{"compound": "BN", "space_group": "F-43m", "system": "Mg on B's site next to interstitial H, charge 0, atom: N with 1 H at 0.99 Å, 3 B at 1.59 to 1.60 Å and 1 Mg at 1.84 Å, 1.0 Å from the defect", "method": "HSE06 ΔSCF on r²SCAN geometries", "remark": "such values missed their lab check", "E_B(N 1s) − E_B(N 1s, perfect crystal) [eV]": 0.62}
{"compound": "clean Si(100) (p(2×2), buckled dimers)", "system": "one impact of a neutral 25 eV Cl atom, incident along the normal, on a line that passes 1.79 Å from Si at the top and 0.84 Å from Si 1.4 Å below the top, slab at 0 K, depths below the host's highest atom, negative above it", "method": "r²SCAN molecular dynamics", "remark": "one trajectory, not a mean", "increase in potential energy at t = 0.8 fs [eV]": -0.78, "increase in potential energy at t = 6.1 fs [eV]": -1.28, "increase in potential energy at t = 11.3 fs [eV]": -2.05, "increase in potential energy at t = 16.5 fs [eV]": -2.61, "increase in potential energy at t = 21.6 fs [eV]": -0.94, "increase in potential energy at t = 27.2 fs [eV]": 2.47}